BEEF-vdW run on Pd3Sn2S2 (No. 199) finished: mean density of states in a window of roughly ±0.4 eV centred on E_F = 0.356 states/eV per atom
GAM run on benitoite-type BaSi4O9 (remark: doubtful: it includes the strain energy of another functional's geometry) finished: E_form = -2.62 eV atom⁻¹